crystal	space group	theory	result
CO2	P42/mnm	r2SCAN + spin-orbit coupling	energy separation of the spin-split valence bands 0.00 meV; spin-splitting parameter α of the valence band 0.00 eV Å; CB spin splitting 0.00 meV; conduction-band spin-splitting coefficient α 0.00 eV Å
C₁₅H₁₆INO₃	P2₁	r2SCAN + spin-orbit coupling	energy separation of the spin-split valence bands 15 meV; spin-splitting parameter α of the valence band 0.08 eV Å; CB spin splitting 2 meV
C₁₂H₁₄Cl₂N₂OSZn	P1̄	r2SCAN + spin-orbit coupling	energy separation of the spin-split valence bands 0.00 meV; spin-splitting parameter α of the valence band 0.00 eV Å; CB spin splitting 0.00 meV; conduction-band spin-splitting coefficient α 0.00 eV Å
FrRa₂Nb₃O₁₀	P4/mmm	r2SCAN + spin-orbit coupling	energy separation of the spin-split valence bands 0.00 meV; spin-splitting parameter α of the valence band 0.00 eV Å; CB spin splitting 0.00 meV; conduction-band spin-splitting coefficient α 0.00 eV Å